Q: What does rev-vdW-DF2 give for BaZnSbP [P4/nmm]?
A: The ρ is 5.68 g cm⁻³, the energy relative to the most stable decomposition products is 37 meV atom⁻¹ and the total density of states (TDOS) at EF is 0.13 per eV per atom.

Q: What does r2SCAN meta-GGA give for La3Ge6N11 [No. 100]?
A: The ρ is 5.89 g cm⁻³, the energy relative to the most stable decomposition products is -31 meV atom⁻¹ and the energy of cohesion is 5.09 eV atom⁻¹.

Q: What does r2SCAN+rVV10 give for BeCP2 [No. 122]?
A: The ρ is 2.84 g cm⁻³, the energy relative to the most stable decomposition products is 307 meV atom⁻¹ and the energy of cohesion is 4.67 eV atom⁻¹.

Task: estimate the r2SCAN meta-GGA result for BeGeN2 [No. 115].
Answer: ρ 4.95 g cm⁻³, energy relative to the most stable decomposition products -158 meV atom⁻¹ and energy of cohesion 5.08 eV atom⁻¹